| formula | space group | system | method | remark | surface energy [J/m^2] |
|---|---|---|---|---|---|
| B3N2P(100) slab | I-4m2, no. 119 | 5.5 Å thick | PET-OMAD-S (machine-learned potential) | - | 1.4 |
| RuAl2(001) slab | Fddd, no. 70 | 4.4 Å thick | DFT-r2SCAN | - | 2.0 |
| Ru3Ga2Al(100) slab | Cmmm, no. 65 | 8.4 Å thick | DFT-r2SCAN | - | 2.1 |
| Ag2SnTe3(110) slab | Cmc2_1, no. 36 | 6.7 Å thick | DFT-HSE06 | - | 0.2 |
| NiSbO2(010) slab | C222_1, no. 20 | 8.4 Å thick | DFT-r2SCAN | doubtful: it includes the strain energy of another functional's geometry | 1.4 |
| Ca6O5F | C2/m | (010) surface, 15.2 Å film | AM05 | doubtful: it includes the strain energy of another functional's geometry | 1.3 |
| Ca2AuN(110) slab | Cmcm, no. 63 | 6.8 Å thick | DFT-r2SCAN | - | 1.1 |
| Mg2Pt4Pd2B | I4/mmm | (101) surface, 13.9 Å film | r2SCAN+rVV10 | - | 2.0 |
| FePd2Zn | P4/mmm | (110) surface, 3.9 Å film | DFT-r2SCAN | doubtful: it includes the strain energy of another functional's geometry | 1.7 |
| NaCaClBr2(100) slab | Cmcm, no. 63 | 6.2 Å thick | r2SCAN+D3(BJ) | doubtful: it includes the strain energy of another functional's geometry | 0.5 |
| Sc3Ag2Ga4(001) slab | C2/m, no. 12 | 7.3 Å thick | DFT-r2SCAN | - | 1.2 |
| Ca2MgRh2 | P4/mbm | (100) surface, 10.4 Å film | DFT-r2SCAN | - | 1.1 |
| La2Sb | P4/nmm | (101) surface, 4.1 Å film | DFT-HSE06 | doubtful: it includes the strain energy of another functional's geometry | 0.9 |
| YSc5S6(010) slab | C2/m, no. 12 | 16.5 Å thick | r2SCAN+SOC | - | 1.1 |
| V2WSi6(001) slab | C222, no. 21 | 19.1 Å thick | OFR2 | doubtful: it includes the strain energy of another functional's geometry | 2.2 |
| Na4HgP2(11-20) slab | R-3m, no. 166 | 7.5 Å thick | revTPSS | doubtful: it includes the strain energy of another functional's geometry | 0.4 |
| V2Co2Au | P4/mbm | (100) surface, 13.6 Å film | DFT-r2SCAN | doubtful: it includes the strain energy of another functional's geometry | 2.6 |
| V2Mo2Al3(0001) slab | R-3m, no. 166 | 12.3 Å thick | AM05 | doubtful: it includes the strain energy of another functional's geometry | 2.3 |
| Ti3FeIr2(110) slab | P4/mmm, no. 123 | 10.3 Å thick | DFT (LDA) | doubtful: it includes the strain energy of another functional's geometry | 2.7 |
| TeSe(001) slab | P2_12_12_1, no. 19 | 5.6 Å thick | DFT-PBEsol | - | 0.1 |
| In3GaP3Sb(010) slab | Amm2, no. 38 | 16.7 Å thick | DFT-HSE06 | - | 0.7 |
| AuAg | Pmma | (001) surface, 20.0 Å film | OFR2 | doubtful: it includes the strain energy of another functional's geometry | 1.0 |
| CrRh2(010) slab | Cmcm, no. 63 | 6.8 Å thick | DFT-HSE06 | doubtful: it includes the strain energy of another functional's geometry | 3.0 |
| ScAlO3 | P21/m | (010) surface, 11.3 Å film | DFT-HSE06 | - | 1.6 |